ordered GaSb0.25As0.75 (#215), electrons in the conduction band / HSE06 with spin–orbit coupling / maximum PF/τ at 300 K with a Seebeck coefficient of at least 100 μV/K in magnitude: 0.91 ×10¹⁰ W/(m K² s) / maximum PF/τ at 600 K with a Seebeck coefficient of at least 100 μV/K in magnitude: 2.8 ×10¹⁰ W/(m K² s)
Cu2MgSiSe4 (#121), electrons in the conduction band / HSE06 with spin–orbit coupling / maximum PF/τ at 300 K with a Seebeck coefficient of at least 100 μV/K in magnitude: 1.7 ×10¹⁰ W/(m K² s) / maximum PF/τ at 600 K with a Seebeck coefficient of at least 100 μV/K in magnitude: 4.5 ×10¹⁰ W/(m K² s) / maximum PF/τ at 900 K with a Seebeck coefficient of at least 100 μV/K in magnitude: 16 ×10¹⁰ W/(m K² s)
BaSnTeO6 (#163), electrons in the conduction band / HSE06 with spin–orbit coupling / maximum S²σ/τ at 300 K: 2.7 ×10¹⁰ W/(m K² s) / maximum S²σ/τ at 600 K: 8.1 ×10¹⁰ W/(m K² s) / maximum S²σ/τ at 900 K: 14 ×10¹⁰ W/(m K² s)
orthorhombic samarium fluoride, electrons in the conduction band / HSE / maximum S²σ/τ at 300 K: 19 ×10¹⁰ W/(m K² s) / maximum S²σ/τ at 600 K: 33 ×10¹⁰ W/(m K² s) / maximum S²σ/τ at 900 K: 39 ×10¹⁰ W/(m K² s)
chalcopyrite copper aluminum ditelluride, electrons in the conduction band / r2SCAN with spin–orbit coupling / maximum S²σ/τ at 300 K: 28 ×10¹⁰ W/(m K² s) / maximum S²σ/τ at 600 K: 80 ×10¹⁰ W/(m K² s) / maximum S²σ/τ at 900 K: 130 ×10¹⁰ W/(m K² s)
SrLaAsTe (#160), electrons in the conduction band / r2SCAN with spin–orbit coupling (remark: The undoped crystal's own electrons and holes change the coefficient by 10 μV/K or more up to 10¹⁸ per cm³ at 900 K, and the second set's often at heavier doping and lower temperature too. Those values hang on the gap, and on giving electrons and holes the same relaxation time. r2SCAN usually makes a gap too narrow. HSE06 gives these bands a gap of 1.12 eV) / maximum S²σ/τ at 300 K: 11 ×10¹⁰ W/(m K² s) / maximum S²σ/τ at 600 K: 30 ×10¹⁰ W/(m K² s) / maximum S²σ/τ at 900 K: 53 ×10¹⁰ W/(m K² s)
Ba2MgAs2 (#36), positive charge carriers (holes) / HSE06 with spin–orbit coupling / maximum S²σ/τ at 300 K: 5.2 ×10¹⁰ W/(m K² s) / maximum S²σ/τ at 600 K: 14 ×10¹⁰ W/(m K² s) / maximum S²σ/τ at 900 K: 22 ×10¹⁰ W/(m K² s)
Ca2TiO4 (#139), positive charge carriers (holes) / r2SCAN with spin–orbit coupling / maximum S²σ/τ at 300 K: 14 ×10¹⁰ W/(m K² s) / maximum S²σ/τ at 600 K: 34 ×10¹⁰ W/(m K² s) / maximum S²σ/τ at 900 K: 50 ×10¹⁰ W/(m K² s)
CuAu-type copper indium diselenide, positive charge carriers (holes) / r2SCAN with spin–orbit coupling (remark: The undoped crystal's own electrons and holes change the coefficient by 10 μV/K or more up to 10¹⁹ per cm³ at 300 K, up to 10²⁰ at 600 K and up to 10²⁰ at 900 K, and the second set's often at heavier doping and lower temperature too. Those values, of which some even have their sign reversed, hang on the gap, and on giving electrons and holes the same relaxation time. r2SCAN usually makes a gap too narrow) / maximum S²σ/τ at 300 K: 13 ×10¹⁰ W/(m K² s) / maximum S²σ/τ at 600 K: 39 ×10¹⁰ W/(m K² s) / maximum S²σ/τ at 900 K: 68 ×10¹⁰ W/(m K² s)
TlBr2 (Pnna), electrons / HSE06 with spin–orbit coupling / maximum PF/τ at 300 K with a Seebeck coefficient of at least 100 μV/K in magnitude: 3.2 ×10¹⁰ W/(m K² s)
Na3AgS2 (#72), electrons in the conduction band / HSE06 with spin–orbit coupling / maximum S²σ/τ at 300 K: 2.6 ×10¹⁰ W/(m K² s) / maximum S²σ/τ at 600 K: 7.1 ×10¹⁰ W/(m K² s) / maximum S²σ/τ at 900 K: 13 ×10¹⁰ W/(m K² s)
zavaritskite (bismuth oxyfluoride), positive charge carriers (holes) / HSE06 with spin–orbit coupling / maximum S²σ/τ at 300 K: 14 ×10¹⁰ W/(m K² s) / maximum S²σ/τ at 600 K: 34 ×10¹⁰ W/(m K² s) / maximum S²σ/τ at 900 K: 49 ×10¹⁰ W/(m K² s)
orthorhombic CaZrO3 (Pnma), electrons / r2SCAN with spin–orbit coupling / maximum S²σ/τ at 300 K: 17 ×10¹⁰ W/(m K² s) / maximum S²σ/τ at 600 K: 46 ×10¹⁰ W/(m K² s) / maximum S²σ/τ at 900 K: 72 ×10¹⁰ W/(m K² s)
β-cadmium uranate, positive charge carriers (holes) / r2SCAN with spin–orbit coupling (remark: The holes are so heavy that they may hop rather than move in bands, which the calculation assumes) / maximum S²σ/τ at 300 K: 16 ×10¹⁰ W/(m K² s) / maximum S²σ/τ at 600 K: 22 ×10¹⁰ W/(m K² s) / maximum S²σ/τ at 900 K: 23 ×10¹⁰ W/(m K² s)
MgZrPt2Sb2 (#122), positive charge carriers (holes) / HSE06 with spin–orbit coupling / maximum PF/τ at 300 K with a Seebeck coefficient of at least 100 μV/K in magnitude: 2.7 ×10¹⁰ W/(m K² s) / maximum PF/τ at 600 K with a Seebeck coefficient of at least 100 μV/K in magnitude: 14 ×10¹⁰ W/(m K² s)
SiSe (silicon monoselenide) (#36), electrons in the conduction band / r2SCAN with spin–orbit coupling (remark: The undoped crystal's own electrons and holes change the coefficient by 10 μV/K or more up to 10¹⁸ per cm³ at 600 K and up to 10¹⁹ at 900 K, and the second set's often at heavier doping and lower temperature too. Those values hang on the gap, and on giving electrons and holes the same relaxation time. r2SCAN usually makes a gap too narrow. HSE06 gives these bands a gap of 1.01 eV) / maximum S²σ/τ at 300 K: 6.1 ×10¹⁰ W/(m K² s) / maximum S²σ/τ at 600 K: 17 ×10¹⁰ W/(m K² s) / maximum S²σ/τ at 900 K: 35 ×10¹⁰ W/(m K² s)